Simulation summary

Q: What does r2SCAN give for a Sb atom occupying a Ge lattice site in Ta6AlGe (Pm-3) (1-in-4 replacement)?
A: The substitution energy E_sub is 0.14 eV.

Q: What does r2SCAN+rVV10 give for a Sb atom occupying a S lattice site (site 1 of 4) in SnMoS2Se2 (P1) (1-in-12 replacement)?
A: The substitution energy E_sub is 0.54 eV.

Q: What does SevenNet-0 (machine-learned potential) give for Ru substituting for Ag in AgAlO2 (Pna21) (1 in 8)?
A: The substitution energy E_sub is 2.23 eV.

Q: What does r2SCAN+rVV10 give for a Zn atom occupying a Cu lattice site in BaCu2Al3 (Cmcm) (1-in-8 replacement)?
A: The substitution energy E_sub is 0.25 eV.

Task: estimate the PET-OMat-S (machine-learned potential) result for a S atom occupying a P lattice site (site 2 of 2) in Ta5As2P3 (P-6m2) (1-in-9 replacement).
Answer: substitution energy E_sub 0.22 eV

Task: estimate the r2SCAN+SOC result for a Zr atom occupying a Ti lattice site in TiRuAl5 (P4/mmm) (1-in-4 replacement).
Answer: substitution energy E_sub -0.51 eV

Task: estimate the HSE06 result for an In atom occupying a Ga lattice site (site 2 of 3) in Ga2AlSb3 (Pmm2) (1-in-8 replacement).
Answer: substitution energy E_sub 0.15 eV

Task: estimate the SevenNet-l3i5 (machine-learned potential) result for an As atom occupying a Pd lattice site in TaPd (P4/nmm) (1-in-16 replacement).
Answer: substitution energy E_sub 0.49 eV

Task: estimate the r2SCAN+rVV10 result for an Al atom occupying a Pt lattice site in MgPtIn4 (I4/mcm) (1-in-4 replacement).
Answer: substitution energy E_sub 2.13 eV

Q: What does MACE-MPA-0 (machine-learned potential) give for a W atom occupying a Ti lattice site in TiMn3Ir2Al2 (P-4m2) (1-in-4 replacement)?
A: The substitution energy E_sub is 1.33 eV.

Task: estimate the HSE06 result for a S atom occupying a Se lattice site (site 1 of 2) in Sc8As3PSe4 (R-3m) (1-in-8 replacement).
Answer: substitution energy E_sub -0.23 eV

Q: What does mBEEF give for Si substituting for As in LiFeAs2O7 (C2) (1 in 6) (remark: doubtful: it includes the strain energy of another functional's geometry)?
A: The substitution energy E_sub is -3.09 eV.

Q: What does HSE06 give for a Mo atom occupying a Cu lattice site in L1₁-ordered PtCu (1-in-16 replacement)?
A: The substitution energy E_sub is 1.14 eV.

Task: estimate the MS0 result for a Ta atom occupying a Zr lattice site (site 1 of 2) in ZrCo3B2 (R-3m) (1-in-6 replacement) (remark: doubtful: it includes the strain energy of another functional's geometry).
Answer: substitution energy E_sub 0.55 eV

Q: What does MACE-MPA-0 (machine-learned potential) give for a Bi atom occupying a Sb lattice site in Au7AgIn2Sb2 (I4/mmm) (1-in-4 replacement)?
A: The substitution energy E_sub is 0.03 eV.

Task: estimate the PET-OMat-S (machine-learned potential) result for an In atom occupying a Zn lattice site in Cu2ZnSnSe3Te (Cm) (1-in-4 replacement).
Answer: substitution energy E_sub 0.45 eV

Task: estimate the PBEsol result for Hf substituting for Sc (12-fold site) in Sc4O (Pm-3m) (1 in 32).
Answer: substitution energy E_sub 0.00 eV

Task: estimate the PBEsol result for a Ta atom occupying a Nb lattice site in TiNbCo4Al2 (P-4m2) (1-in-4 replacement).
Answer: substitution energy E_sub -0.12 eV

Task: estimate the optB86b-vdW result for a Pb atom occupying a Zr lattice site in K2NiF4-type Ba2ZrO4 (1-in-5 replacement) (remark: doubtful: it includes the strain energy of another functional's geometry).
Answer: substitution energy E_sub 7.83 eV

Task: estimate the r2SCAN result for a La atom occupying an Y lattice site in YRh2PtB (P2/m) (1-in-6 replacement).
Answer: substitution energy E_sub 0.57 eV

Task: estimate the optPBE-vdW result for a Sc atom occupying an In lattice site (site 2 of 4) in In4GaAl3N8 (Pm) (1-in-8 replacement) (remark: doubtful: it includes the strain energy of another functional's geometry).
Answer: substitution energy E_sub -3.63 eV

Q: What does PET-OMat-S (machine-learned potential) give for a N atom occupying a S lattice site (5-fold site) in Mn2SnS4 (Cmmm) (1-in-16 replacement)?
A: The substitution energy E_sub is 1.82 eV.

Q: What does PBEsol give for Cl substituting for S (site 4 of 4) in Pb6SnS7 (Immm) (1 in 14) (remark: doubtful: it relaxed to a cell whose proportions differ from the given one's by over 8%)?
A: The substitution energy E_sub is -0.21 eV.

Q: What does LDA give for Bi substituting for Te (site 2 of 4) in Ge7SSe2Te4 (Cm) (1 in 12) (remark: doubtful: it includes the strain energy of another functional's geometry)?
A: The substitution energy E_sub is 1.43 eV.